DFT results

PBEsol gives cobalt tantalate [#12] (-1.6% biaxial strain parallel to (001)) a lattice constant a of 9.640 Å, a lattice constant b of 3.693 Å, a lattice constant c of 6.561 Å, a density of 8.076 g/cm³, a mean distance to the nearest neighbour of 1.876 Å and a shortest distance from Ta to its first shell of neighbours of 1.825 Å.